Computed values

Within PBEsol + Landauer transport, H occupying an interstitial site at the CsCl-type NiAl Σ5 (310)/[001] symmetric tilt grain boundary (solute coverage 1.29 atoms/nm²) (remark: the same calculation in r2SCAN missed its lab check on pure metals' clean boundaries) is found to have a solute-induced increase in specific grain boundary resistance of 0.017 fΩ m², an ASR (area-specific resistance) of 0.573 fΩ m², an average reflection probability R of 36.6 % and an area-normalized Landauer conductance of 0.6382 ×10¹⁵ S/m².